- GaN, Fe(Ga)-P(N) pair, charge 0, spin 5/2, about C3v symmetry, nucleus: Ga with 4 N at 1.96 to 1.97 Å, 5.54 Å from the atom with the most spin: PBEsol on HSE06 geometries quadrupole coupling eQVzz/h of ⁶⁹Ga 4.62 MHz, net spin on the atom (in its Voronoi cell) 0.005 electrons